DFT results

HSE06 hybrid DFT predicts that an As_{O} center in cuprite (cuprous oxide) has a minimum As–Cu interatomic distance in charge state +1 of 2.17 Å, a Δr(As) from the lattice site, q = +1 of 0.49 Å, a minimum As–Cu interatomic distance in charge state 0 of 2.24 Å, a Δr(As) from the lattice site, q = 0 of 1.08 Å, a minimum As–Cu interatomic distance in charge state -1 of 2.21 Å and a Δr(As) from the lattice site, q = -1 of 0.25 Å.